DFT results

Q: What does DFT (r2SCAN) give for RhSn2 (Pnma)?
A: The density of electronic states g(E) within roughly 0.4 eV on either side of the Fermi level is 0.448 states/eV per atom and the relative total energy (Fddd phase taken as zero) is 75.27 meV atom⁻¹.

Q: What does SOGGA give for In2Al4As5Bi (P3m1)?
A: The c44 is 23.35 GPa, the ν (Hill average) is 0.301, the polycrystalline P-wave velocity is 4.455 km s⁻¹, the speed of sound (shear waves, polycrystal) is 2.376 km s⁻¹ and the Debye temperature Θ_D from the average sound velocity is 267.5 K.

Task: estimate the DFT (LDA) result for BClBrI (P21/m).
Answer: electron band mass 3.64 m_e

Task: estimate the PET-OMAD-S (machine-learned potential) result for Pd6AlSb (Amm2).
Answer: ΔH_f -0.55 eV per atom

Q: What does DFT (r2SCAN) give for Ba2IrNiZn6 (R-3m) (-2% axial strain in the [1-100] direction)?
A: The density of electronic states g(E) within roughly 0.2 eV on either side of the Fermi level is 0.295 states/eV per atom, the elastic strain energy is 1.170 meV atom⁻¹ and the σ (uniaxial, tension positive) is -0.855 GPa.

Task: estimate the AK13 result for Al2NP (R3m).
Answer: median optical transition energy 6.471 eV

Task: estimate the rigid-ion Morse (force field) result for Ruddlesden–Popper Sr3Ti2O7 (I4/mmm) (-0.75% biaxial strain parallel to (100)).
Answer: elastic strain energy 1.065 meV atom⁻¹ and mean in-plane normal stress in the tension-positive convention -1.749 GPa

Task: estimate the DFT (PBEsol) result for CaSnNb2O8 (I-4m2).
Answer: atomic volume 13.6 A^3/atom

Task: estimate the OFR2 result for ScMnFe2C (P4/mmm).
Answer: net magnetization 0.80 Bohr magnetons per atom

Q: What does WC give for Al2TeS (P4/mmm) (on the lattice of Ga2TeS)?
A: The density of electronic states g(E) within roughly 0.2 eV on either side of the Fermi level is 0.346 states/eV per atom and the average Fermi velocity is 8.649 10⁵ m/s.

Q: What does HSE06+BSE give for GaNbO4 (C2/m)?
A: The electron–hole binding energy of the lowest direct excitonic state is 1.018 eV, the E_opt (first bright exciton) is 4.674 eV and the index of refraction n at a wavelength of 589 nm accounting for electron-hole attraction is 2.155.

Task: estimate the DFT (r2SCAN) result for half-Heusler TiPtGe (sheared by +1.2% between the [001] and [110] axes).
Answer: directionally averaged hole effective mass (harmonic mean) 0.630 m_e, elastic strain energy 0.699 meV atom⁻¹ and shear stress τ 1.064 GPa

Task: estimate the DFT (PBEsol) result for CoMnNi4 (Pm).
Answer: ⟨d⟩ from the Mn site to its 12 NNs 2.473 angstrom

Q: What does DFT (r2SCAN) give for Hf4AlC2As (P-6m2)?
A: The reflectance at 589 nm is 45.92 %, the index of refraction at 589 nm is 2.990, the extinction coefficient κ (λ = 589 nm) is 2.489, the index of refraction at 193 nm is 1.929 and the extinction coefficient κ (λ = 193 nm) is 1.875.

Q: What does r2SCAN+D3(BJ) give for C4N5O3 (P-1) (at 4.5 GPa)?
A: The atomic volume is 9.9 A^3/atom.

Q: What does MACE-MPA-0 (machine-learned potential) give for Hf5TaNbC3 (P3m1)?
A: The ΔH_f is -0.44 eV per atom.